First-principles data

We ran the study of a defect (r2SCAN, against HSE06's band edges) on interstitial Si in Cu2ZnSnS4 in I-42m and found that its defect formation enthalpy at mid-gap E_F under the growth conditions most favourable to the defect is 3.96 eV and its interstitial formation energy at mid-gap (elemental reference) is 3.00 eV.
We ran the study of a defect (r2SCAN, against HSE06's band edges) on aluminum in an interstitial position (Al_i) in corundum-type Mg4Ta2O9 and found that its defect formation enthalpy at mid-gap E_F under the growth conditions most favourable to the defect is -0.72 eV and its interstitial formation energy at mid-gap (elemental reference) is -2.33 eV.
We ran the study of a defect (r2SCAN, against HSE06's band edges) on interstitial oxygen (O_i) in anatase TiO2 and found that its defect formation enthalpy at mid-gap E_F under the growth conditions most favourable to the defect is 2.52 eV and its interstitial formation energy at mid-gap (elemental reference) is 1.42 eV.
When fluorine in an interstitial position (F_i) in wurtzite InP in P63mc is calculated with the study of a defect (r2SCAN+rVV10, against HSE06's band edges), the defect formation enthalpy at mid-gap E_F under the growth conditions most favourable to the defect is 0.81 eV and the interstitial formation energy at mid-gap (elemental reference) is -2.74 eV.
We ran the study of a defect (r2SCAN+rVV10, against HSE06's band edges) on cobalt in an interstitial position (Co_i) in Cu2In2Te3S in C2 and found that its defect formation enthalpy at mid-gap E_F under the growth conditions most favourable to the defect is 1.58 eV and its interstitial formation energy at mid-gap (elemental reference) is 1.58 eV.
When interstitial H in CdIn4As4Se in R3m is calculated with the study of a defect (r2SCAN+rVV10, against HSE06's band edges), the defect formation enthalpy at mid-gap E_F under the growth conditions most favourable to the defect is 1.21 eV.
When lithium in an interstitial position (Li_i) in MgSnAsP in I212121 is calculated with the study of a defect (r2SCAN+rVV10, against HSE06's band edges), the defect formation enthalpy at mid-gap E_F under the growth conditions most favourable to the defect is 0.38 eV and the interstitial formation energy at mid-gap (elemental reference) is -0.89 eV.
When interstitial H in KSr4(BO3)3 in Ama2 is calculated with the study of a defect (r2SCAN, against HSE06's band edges), the defect formation enthalpy at mid-gap E_F under the growth conditions most favourable to the defect is 1.05 eV.
We ran the study of a defect (r2SCAN, against HSE06's band edges) on a substitutional chromium impurity at the phosphorus site (Cr_P) in beta-ZnP2 in P21/c and found that its defect formation enthalpy at mid-gap E_F under the growth conditions most favourable to the defect is 2.94 eV.
When arsenic in an interstitial position (As_i) in pyrochlore Ca2Ta2O7 is calculated with the study of a defect (r2SCAN, against HSE06's band edges), the defect formation enthalpy at mid-gap E_F under the growth conditions most favourable to the defect is 4.57 eV and the interstitial formation energy at mid-gap (elemental reference) is 4.57 eV.
We ran the study of a defect (r2SCAN, against HSE06's band edges) on Na on Y's site in YWN3 in C2/c and found that its defect formation enthalpy at mid-gap E_F under the growth conditions most favourable to the defect is 2.81 eV.
We ran the study of a defect (r2SCAN+rVV10, against HSE06's band edges) on a substitutional copper impurity at the zinc site (Cu_Zn) in ordered Cd0.75Zn0.25Te in I-42m and found that its defect formation enthalpy at mid-gap E_F under the growth conditions most favourable to the defect is 0.16 eV and its E_form (lowest-energy defect site, midgap E_F, growth conditions favouring the defect) is 0.16 eV.
We ran the study of a defect (r2SCAN, against HSE06's band edges) on interstitial F in Ag3SbS4 in Pmn21 and found that its defect formation enthalpy at mid-gap E_F under the growth conditions most favourable to the defect is 0.89 eV and its interstitial formation energy at mid-gap (elemental reference) is -2.15 eV.
When a substitutional germanium impurity at the selenium site (Ge_Se) in ordered Mg0.8Cd0.2Se in P3m1 is calculated with the study of a defect (r2SCAN+rVV10, against HSE06's band edges), the defect formation enthalpy at mid-gap E_F under the growth conditions most favourable to the defect is 2.79 eV.
When sulfur in an interstitial position (S_i) in β-Si3N4 is calculated with the study of a defect (r2SCAN, against HSE06's band edges), the defect formation enthalpy at mid-gap E_F under the growth conditions most favourable to the defect is 4.68 eV and the interstitial formation energy at mid-gap (elemental reference) is 4.35 eV.
When Cu on Cd's site in Cd2Zn2TeSe3 in C2 is calculated with the study of a defect (r2SCAN+rVV10, against HSE06's band edges, with one trapped carrier's self-interaction removed), the defect formation enthalpy at mid-gap E_F under the growth conditions most favourable to the defect is 0.48 eV and the E_form (lowest-energy defect site, midgap E_F, growth conditions favouring the defect) is 0.48 eV.
When nitrogen in an interstitial position (N_i) in ordered In0.875Al0.125Sb in F-43m is calculated with the study of a defect (r2SCAN+rVV10, against HSE06's band edges), the defect formation enthalpy at mid-gap E_F under the growth conditions most favourable to the defect is 4.82 eV and the interstitial formation energy at mid-gap (elemental reference) is 1.94 eV.
When a substitutional tin impurity at the bismuth site (Sn_Bi) in Bi2ZrO5 in Pnma is calculated with the study of a defect (r2SCAN, against HSE06's band edges), the defect formation enthalpy at mid-gap E_F under the growth conditions most favourable to the defect is 1.24 eV.
We ran the study of a defect (r2SCAN, against HSE06's band edges) on sulfur in an interstitial position (S_i) in coesite (SiO2) and found that its defect formation enthalpy at mid-gap E_F under the growth conditions most favourable to the defect is 4.51 eV and its interstitial formation energy at mid-gap (elemental reference) is 4.51 eV.
When a substitutional bismuth impurity at the selenium site (Bi_Se) in wurtzite ZnSe in P63mc is calculated with the study of a defect (r2SCAN, against HSE06's band edges), the defect formation enthalpy at mid-gap E_F under the growth conditions most favourable to the defect is 1.68 eV.
When a substitutional cadmium impurity at the arsenic site (Cd_As) in SbAsS3 in Pnma is calculated with the study of a defect (r2SCAN+rVV10, against HSE06's band edges), the defect formation enthalpy at mid-gap E_F under the growth conditions most favourable to the defect is -0.29 eV.
When interstitial As in Y2MoO6 in C2/c is calculated with the study of a defect (r2SCAN, against HSE06's band edges, with one trapped carrier's self-interaction removed), the defect formation enthalpy at mid-gap E_F under the growth conditions most favourable to the defect is 1.79 eV and the interstitial formation energy at mid-gap (elemental reference) is 1.79 eV.
We ran the study of a defect (r2SCAN, against HSE06's band edges) on silver in an interstitial position (Ag_i) in GaN and found that its defect formation enthalpy at mid-gap E_F under the growth conditions most favourable to the defect is 6.80 eV and its interstitial formation energy at mid-gap (elemental reference) is 6.80 eV.
We ran the study of a defect (r2SCAN+rVV10, against HSE06's band edges) on iron in an interstitial position (Fe_i) in beta-SnS and found that its defect formation enthalpy at mid-gap E_F under the growth conditions most favourable to the defect is 1.32 eV and its interstitial formation energy at mid-gap (elemental reference) is 1.26 eV.